Computed values

With r2SCAN+rVV10 on rescaled rev-vdW-DF2 geometries, we obtain for Si(ads) on the Pt (111) facet (most favorable site, 2.1 Si atoms nm⁻²) (remark: the same calculation in rev-vdW-DF2 missed its lab check on pure metals) an adsorption energy of Si referenced to solid Si, negative if exothermic of -1.72 eV. With HSE06-D3(BJ) on r2SCAN+rVV10 geometries, we obtain for one NO molecule on free-standing graphene with a six-atom hole (one ring) whose 6 rim atoms each carry one H (remark: r2SCAN+rVV10 missed its lab check on the few such cases measured) a ΔE$_{ads}$ in the physisorption well (negative when bound) of -0.082 eV. With RPBE//r2SCAN+rVV10, we obtain for the reaction P2(g) → P2* (adsorption of a growth species) on clean AlAs(001)-c(4×4)β (1.28 nm² cell) (remark: not checked against measurements; a bond of the slab itself opens) a ΔE$_{ad}$, negative if the adsorbate is bound of -0.10 eV. Calculations on atomic C adsorbed on stepped Ru(10$\bar{1}$5) (most favorable site, 1.0 C atoms nm⁻²) with RPBE on rescaled rev-vdW-DF2 geometries (remark: the same calculation in rev-vdW-DF2 missed its lab check on pure metals) yield a C adsorption energy relative to gas-phase CH$_{4}$ − 2 H$_{2}$ (negative = exothermic) of 1.38 eV. Calculations on atomic F on the Si/Ti-terminated C54-TiSi2(131) surface (axis order a < b < c, 1.4 F·nm⁻², most stable site) with r2SCAN+rVV10 on rescaled rev-vdW-DF2 geometries (remark: the same calculation in rev-vdW-DF2 missed its lab check on pure metals) yield a F adsorption energy, reference gaseous HF minus one-half H$_{2}$, negative = exothermic of -2.14 eV. Calculations on the reaction As4(g) → As4* (adsorption of a growth species) on clean GaAs(110) surface (slab model with a 1.35 nm² lateral cell) with r2SCAN+rVV10 (remark: not checked against measurements) yield a reaction energy for adsorption (negative if exothermic) of -0.72 eV. With HSE06-D3(BJ) on r2SCAN+rVV10 geometries, we obtain for one NH$_{3}$ molecule on a free-standing h-BN sheet one atomic layer thick with a hole made by removing 16 atoms in four pyrene-fused rings, its 10 edge atoms each bearing a single H (after relaxation the defect differs on its two sides, one called upper) (remark: r2SCAN+rVV10 missed its lab check on the few such cases measured) an adsorption energy (in its physisorption well on the way out below, negative if bound) of -0.300 eV and an adsorption energy (in its physisorption well on the upper side on the way in, negative if bound) of -0.280 eV. Calculations on the surface-bound S atom on the Si-terminated ZrSi$_{2}$(021) slab (axis convention c < a < b, Γ_S = 1.6 nm⁻², preferred site) with RPBE on rescaled rev-vdW-DF2 geometries (remark: the same calculation in rev-vdW-DF2 missed its lab check on pure metals) yield an adsorption energy E$_{ad}$ of sulfur with μ_S = E(H$_{2}$S) − E(H$_{2}$) (gas-phase molecules, E$_{ad}$ < 0 exothermic) of -1.65 eV.